With ωB97M-V/SMD//B3LYP-D4, we obtain for the aqueous-phase reaction of H2O with Si(OH)3-SiF3 (Si cluster model) that breaks the Si-Si bond (associative mechanism, in pure water, 3 extra water molecules treated explicitly) (remark: this method missed its lab check) a Gibbs energy of the reactant complex relative to the separated reactants (25 °C) of 4.5 kJ/mol, a Gibbs energy of the first transition state relative to the separated reactants (Si-O forms, 25 °C) of 28.3 kJ/mol, a Gibbs energy of the first intermediate relative to the separated reactants (adduct, 25 °C) of 24.8 kJ/mol, a Gibbs energy of the second transition state relative to the separated reactants (Si-Si breaks and H transfer, 25 °C) of 50.6 kJ/mol, a Gibbs energy of the second intermediate relative to the separated reactants (with the bond broken and a new group on the center, 25 °C) of 10.2 kJ/mol and a Gibbs energy of the third transition state relative to the separated reactants (H transfer, 25 °C) of 11.2 kJ/mol. Calculations on one H2O molecule in amorphous-phase ZrSiO4 (at one cell's bottleneck, in a ring of 4 Zr, 2 Si and 6 O atoms, centred 2.03 Å from the nearest atom of the undisturbed glass, closest contact H to O 1.63 Å, at the transition state) with r2SCAN+rVV10 (remark: a learned potential made the glass; for the intact gas, which may also react with the glass; a lower path may be missing) yield a Bader charge of the molecule of -0.01 e, a longest bond length in the molecule of 0.978 Å, a largest displacement of an atom of the glass of 0.46 Å and a strain energy of the glass of 0.97 eV. With LDA, we obtain for In-doped polar orthorhombic ZrO2 (Pca2₁) with In on 6.25% of cation sites and charge-compensating vacancies on 1.56% of O sites ((001) film with ε_xx = ε_yy = +2% in the film plane, one Zr30In2O63 SQS supercell, homogeneous reversal via space group Pbcm, O atoms traversing the cation planes) (remark: not checked against measurements) a switching barrier of 143.0 meV per formula unit, an energy of the reversed state relative to the start, with the dopants left in place of 12.4 meV per formula unit and a spontaneous polarization (half the charge switched along c) of 67.9 μC/cm². With B3LYP-D4/C-PCM, we obtain for the first transition state in the aqueous cleavage of the Si-N bond of SiF3-N(SiH3)2 (a cluster model of silicon nitride) by water (helped by acetic acid) (3 further explicit waters, etchant at 1 mol/L, associative path; at this point: Si-O forms) a Si-N distance (bond to the leaving group) of 1.691 Å, a magnitude of the imaginary frequency of 132 cm-1, a Si-O distance (forming bond) of 2.342 Å and an angle between the forming bond and the bond to the leaving group of 87 degrees.